DFT results

Task: estimate the optB88-vdW result for ordered Zr0.5Hf0.5Ru (Fm-3m, no. 225).
Answer: electronic DOS in a window of about ±0.2 eV centered on the Fermi energy 0.255 states/eV per atom and ⟨vF⟩ 4.360 10⁵ m/s

Q: What does WC give for B2 PdIn (+1.5% uniaxial strain along [111])?
A: The electronic DOS in a window of about ±0.2 eV centered on the Fermi energy is 0.369 states/eV per atom and the ⟨vF⟩ is 9.572 10⁵ m/s.

Q: What does r2SCAN give for CoRh2Au (I-4m2, no. 119)?
A: The electronic DOS in a window of about ±0.2 eV centered on the Fermi energy is 0.846 states/eV per atom, the ⟨vF⟩ is 3.389 10⁵ m/s, the spin polarisation in the vicinity of the Fermi level is -60.62 % and the maximum local spin moment is 2.225 μB.

Task: estimate the rev-vdW-DF2 result for ordered Si0.5Ge0.125Sn0.375 (Pmm2, no. 25).
Answer: electronic DOS in a window of about ±0.2 eV centered on the Fermi energy 0.040 states/eV per atom

Task: estimate the HSE06 result for HfBi2 (P4/nmm, no. 129).
Answer: electronic DOS in a window of about ±0.2 eV centered on the Fermi energy 0.327 states/eV per atom

Task: estimate the vdW-DF3-opt2 result for SrIrRhB2 (I-4m2, no. 119).
Answer: electronic DOS in a window of about ±0.2 eV centered on the Fermi energy 0.147 states/eV per atom

Task: estimate the HSE06 result for MgZrPd2 (Fm-3m).
Answer: electronic DOS in a window of about ±0.2 eV centered on the Fermi energy 0.487 states/eV per atom and ⟨vF⟩ 6.771 10⁵ m/s

Q: What does OFR2 give for BaCu2BP (I4mm)?
A: The electronic DOS in a window of about ±0.2 eV centered on the Fermi energy is 0.430 states/eV per atom.

Task: estimate the SCAN result for InNiBi (F-43m, no. 216).
Answer: electronic DOS in a window of about ±0.2 eV centered on the Fermi energy 0.379 states/eV per atom and ⟨vF⟩ 7.717 10⁵ m/s

Task: estimate the LDA result for VIr (Pm-3m, no. 221).
Answer: electronic DOS in a window of about ±0.2 eV centered on the Fermi energy 2.094 states/eV per atom, ⟨vF⟩ 2.741 10⁵ m/s, spin polarisation in the vicinity of the Fermi level 14.84 % and maximum local spin moment 0.748 μB

Task: estimate the WC result for CrRu3 (Pm-3m).
Answer: electronic DOS in a window of about ±0.2 eV centered on the Fermi energy 1.065 states/eV per atom and ⟨vF⟩ 4.419 10⁵ m/s

Task: estimate the PBEsol result for Sc2RuMg (P4/mmm, no. 123) (at 1.5 GPa).
Answer: electronic DOS in a window of about ±0.2 eV centered on the Fermi energy 0.553 states/eV per atom and ⟨vF⟩ 3.267 10⁵ m/s

Task: estimate the PBEsol result for IrZn2Ge (P6_3/mmc, no. 194).
Answer: electronic DOS in a window of about ±0.2 eV centered on the Fermi energy 0.199 states/eV per atom, G_Hill 56.33 GPa, Young's modulus (Voigt–Reuss–Hill average) 150.7 GPa, elastic constant C11 277.4 GPa, elastic constant C12 186.4 GPa and elastic constant C13 56.80 GPa

Q: What does LDA give for Hg3WN4 (I-42m)?
A: The electronic DOS in a window of about ±0.2 eV centered on the Fermi energy is 0.144 states/eV per atom.

Q: What does HSE06 give for Sc3ZnAl3Ge2 (P-62m, no. 189)?
A: The electronic DOS in a window of about ±0.2 eV centered on the Fermi energy is 0.345 states/eV per atom.

Q: What does LDA give for Ti3Mo2 (R-3m, no. 166)?
A: The electronic DOS in a window of about ±0.2 eV centered on the Fermi energy is 1.275 states/eV per atom.

Task: estimate the vdW-DF2 result for Hf2B (R3m, no. 160).
Answer: electronic DOS in a window of about ±0.2 eV centered on the Fermi energy 0.637 states/eV per atom

Q: What does SCAN give for Zr2AgAl (I4/mmm, no. 139)?
A: The electronic DOS in a window of about ±0.2 eV centered on the Fermi energy is 0.835 states/eV per atom and the ⟨vF⟩ is 4.162 10⁵ m/s.

Q: What does r2SCAN+rVV10 give for VMn2Si (Fm-3m) (at 7.5 GPa)?
A: The electronic DOS in a window of about ±0.2 eV centered on the Fermi energy is 0.741 states/eV per atom and the ⟨vF⟩ is 2.694 10⁵ m/s.

Task: estimate the PBEsol result for Ir2CuZn (P4mm) (+0.75% uniaxial strain along [100]).
Answer: electronic DOS in a window of about ±0.2 eV centered on the Fermi energy 0.745 states/eV per atom, ⟨vF⟩ 3.557 10⁵ m/s, elastic strain energy 0.655 meV/atom and uniaxial stress (tension positive) 1.936 GPa

Q: What does r2SCAN+SOC give for Cu3Sn (P6_3/mmc, no. 194) (+2% biaxial strain in the (0001) plane, other dimensions held)?
A: The electronic DOS in a window of about ±0.2 eV centered on the Fermi energy is 0.284 states/eV per atom, the elastic strain energy is 8.507 meV/atom and the average of the two in-plane principal stresses (tension taken as positive) is 4.561 GPa.

Q: What does HSEsol give for Pd3Se2 (R32, no. 155) (at 10 GPa)?
A: The electronic DOS in a window of about ±0.2 eV centered on the Fermi energy is 0.259 states/eV per atom.

Task: estimate the PBEsol+SOC result for CsPtH2 (Cmcm, no. 63) (remark: doubtful: the k-mesh, or the interpolation on it, may be too coarse).
Answer: electronic DOS in a window of about ±0.2 eV centered on the Fermi energy 0.129 states/eV per atom

Task: estimate the HSE06 result for Nb5Mo (Cmmm, no. 65) (-3.6% uniaxial strain along [010], other dimensions held) (remark: doubtful: differences from other cells or methods may come from unequal k-meshes, smearings or other settings).
Answer: electronic DOS in a window of about ±0.2 eV centered on the Fermi energy 0.886 states/eV per atom, elastic strain energy 18.40 meV/atom and uniaxial stress (tension positive) -9.942 GPa